Simulation summary

crystal  space group  theory  volume [Å³/atom]
Sc3Ni2Ir  P-3m1  r2SCAN  16.0